Calculated properties

Compound; Space group; System; Functional; Remark; Result
monoclinic HfO2; #14; P_O defect, net charge -1, at the O lattice position having 3 Hf atoms 2.04 to 2.14 Å away; r²SCAN; "such values missed their lab check, which had only other elements; the frozen core may make Hf's shifts 10 to 20% too large"; "initial-state Hf 4f core-level binding-energy shift relative to the perfect crystal (single atom 2.4 Å from the defect center, lower value of the 2 inequivalent sites at that distance) -0.59 eV; initial-state chemical shift of the hafnium 4f binding energy, referenced to the perfect lattice, for the atom with the higher value of 2 distinct kinds lying 2.4 Å from the centre of the defect -0.52 eV; initial-state ΔBE(Hf 4f) vs. defect-free crystal (single atom at r = 2.6 Å from defect center) -0.27 eV; initial-state ΔBE(Hf 4f) vs. defect-free crystal (single atom at r = 2.9 Å from defect center) -0.18 eV; initial-state ΔBE(Hf 4f) vs. defect-free crystal (single atom at r = 3.1 Å from defect center) -0.14 eV"
hafnium zirconium oxide (HfZrO4); #7; Sr_Hf defect, ferroelectric orthorhombic phase with alternating (001) planes of Hf and Zr, q = -2; r²SCAN; "such values missed their lab check, which had only other elements; the frozen core may make Hf's shifts 10 to 20% too large"; "Hf 4f ΔBE (initial state, defective minus perfect crystal, 2-atom average at 3.6 Å from the defect center) -0.37 eV; initial-state ΔBE(Hf 4f) vs. defect-free crystal (single atom at r = 3.8 Å from defect center) -0.43 eV"
zircon-type HfSiO4; -; Va_Hf defect, in the q = 0 charge state; r²SCAN; "such values missed their lab check, which had only other elements; the frozen core may make Hf's shifts 10 to 20% too large"; "Hf 4f ΔBE (initial state, defective minus perfect crystal, 2-atom average at 3.6 Å from the defect center) -0.07 eV; initial-state ΔBE(Hf 4f) vs. defect-free crystal (single atom at r = 3.7 Å from defect center) -0.39 eV"